First-principles data

When C10H6Te2 (space group P-1) is calculated with TM (remark: doubtful: it includes the strain energy of another functional's geometry), the E_form is 0.1 eV atom⁻¹.
When Li2AgIn (space group F-43m) is calculated with vdW-DF-cx, the E_form is -0.3 eV atom⁻¹.
When BaLuTe2F (space group P4/mmm) is calculated with WC, the E_form is -2.3 eV atom⁻¹.
When Cd3ZnS2Te2 (space group Pm) is calculated with HSE06, the E_form is -0.6 eV atom⁻¹.
When In5P2As2Sb (space group R3m) is calculated with rSCAN (remark: doubtful: it includes the strain energy of another functional's geometry), the E_form is -0.3 eV atom⁻¹.
When WPBi (space group I4/mmm) is calculated with rev-vdW-DF2, the E_form is 0.0 eV atom⁻¹.
When NaScS2 (space group P6_3/mmc) is calculated with r²SCAN, the E_form is -2.0 eV atom⁻¹.
When Au12Sn3Sb (space group Fmm2) is calculated with PBEsol (remark: doubtful: it relaxed to a cell whose proportions differ from the given one's by over 8%), the E_form is -0.1 eV atom⁻¹.
When gallium(III) telluride (Ga2Te3) (space group Fddd) is calculated with PBEsol, the E_form is -0.1 eV atom⁻¹. As measured, Ga2Te3 (α, F-43m) has a formation enthalpy of -239 kJ/mol.
When IrCuC4 (space group Cmmm) is calculated with vdW-DF, the E_form is 2.0 eV atom⁻¹.
We ran RPA@r2SCAN on Li2MgZnN2 (space group R3m) (remark: doubtful: it includes the strain energy of another functional's geometry) and found that its E_form is -0.6 eV atom⁻¹.
When yttrium gallium garnet (Y3Ga5O12) (space group Ia-3d) is calculated with r²SCAN, the E_form is -2.8 eV atom⁻¹.
When Mg2HgZnSeTe3 (space group P1) is calculated with HSE06, the E_form is -0.8 eV atom⁻¹.
We ran PET-OMAD-S (machine-learned potential) on NbWAl6 (space group Cmmm) and found that its E_form is -0.3 eV atom⁻¹.
When MgZn5S6 (space group C222) is calculated with PET-MAD-S 1.6 (machine-learned potential), the E_form is -1.1 eV atom⁻¹.
When MnSi (space group Pm-3m) is calculated with OFR2, the E_form is -0.3 eV atom⁻¹. Experiment gives MnSi (P213) a formation enthalpy of -58.8 kJ/mol (298 K).
We ran RPA@PBEsol on antiperovskite Co3CuN (remark: doubtful: it includes the strain energy of another functional's geometry) and found that its E_form is 0.1 eV atom⁻¹.
When MnCo4In5 (space group P4/mmm) is calculated with r²SCAN (remark: doubtful: it includes the strain energy of another functional's geometry), the E_form is 0.2 eV atom⁻¹.
When BiInF6 (space group P3) is calculated with PBEsol (remark: doubtful: it relaxed to a cell whose proportions differ from the given one's by over 8%), the E_form is -2.4 eV atom⁻¹.
When Mn6FeAlO2 (space group Fm-3m) is calculated with PBEsol, the E_form is -0.3 eV atom⁻¹.
When Mg4Zn4S7Se (space group P3m1) is calculated with LDA (remark: doubtful: it includes the strain energy of another functional's geometry), the E_form is -1.1 eV atom⁻¹.
When W3GaC2 (space group P6_3/mmc) is calculated with SevenNet-0 (machine-learned potential) (remark: doubtful: it relaxed to a cell whose proportions differ from the given one's by over 8%), the E_form is 0.1 eV atom⁻¹.
We ran r²SCAN on TiBi2Sb (space group Cmc2_1) and found that its E_form is -0.1 eV atom⁻¹.
When MgRh2CoC (space group P4/mmm) is calculated with MS2, the E_form is -0.2 eV atom⁻¹.